Calculated properties

F-terminated amorphous Al₂O₃ (7.2 F nm⁻²), surface Al atom (bonded to F and 2 O, and to F of the adsorbate; 1.0 Å below the adsorbate-free surface's top heavy atom) beside intact adsorbed WF6, 0.90 nm⁻² coverage
functional: r2SCAN ΔSCF on r2SCAN+rVV10 geometries
remark: its lab check passed, but had no case like this; one small patch, and a learned potential made the glass; the surface is metastable, as it has a lower form; a bond of the surface opens
Al 2p3/2 chemical shift referenced to the substrate's own Al 2p3/2 line: 0.11 eV
Al 2p3/2 CLS in the initial-state approximation, relative to the substrate peak: -0.50 eV
final-state contribution to the Al 2p3/2 core-level shift relative to the substrate peak: 0.61 eV

bare (110) face of NiAl, surface Al atom (bonded to 6 Ni and 2 Al, and to O of the adsorbate; 0.2 Å above the adsorbate-free surface's top heavy atom) beside intact adsorbed iPrOH, 1.08 nm⁻² coverage
functional: PBEsol ΔSCF on r2SCAN+rVV10 geometries
remark: its lab check passed, but had no case like this
Al 2p3/2 chemical shift referenced to the substrate's own Al 2p3/2 line: 0.41 eV

NH₂/NH₃-terminated AlN(0001) (3:1, one adsorbate on each top Al atom), Al atom (bonded to 3 Cl, and to 3 N of the surface) of intact adsorbed AlCl3, 1.00 nm⁻² coverage
functional: r2SCAN ΔSCF on r2SCAN+rVV10 geometries
remark: its lab check passed, but had no case like this; the slab has an unscreened polarization field; the slab's own field lowers the top's lines by roughly 0.55 eV against the substrate's
Al 2p3/2 chemical shift referenced to the substrate's own Al 2p3/2 line: 0.19 eV
Al 2p3/2 CLS in the initial-state approximation, relative to the substrate peak: -0.04 eV

bare (110) face of RuAl, surface Al atom (bonded to 6 Ru and 2 Al, and to F of the adsorbate; level with the adsorbate-free surface's top heavy atom; one of 2 alike) beside reacted F2 (split into 2 × F (on Al and Ru)), 1.00 nm⁻² coverage
functional: RPBE ΔSCF on r2SCAN+rVV10 geometries
remark: its lab check passed, but had no case like this; other products may be lower
Al 2p3/2 chemical shift referenced to the substrate's own Al 2p3/2 line: 0.67 eV

4H-SiC(0001), with one OH on each top Si atom, Al atom (bonded to 3 C, and to O of the surface) of intact adsorbed AlEt3, coverage 1.02 per nm²
functional: PBEsol ΔSCF on r2SCAN+rVV10 geometries
remark: not checked against measurements; an idealized termination
Al 2p3/2 core-level shift relative to Al bonded to 3 C in gas-phase AlEt3: -1.98 eV